First-principles data

Crystal, Space group, Method, Energy to release solid Zn [eV per Zn atom], Mass fraction released as Zn in the first step [%]
Zn4PtRh4Ge, #166, DFT (r2SCAN), 1.03, 13.9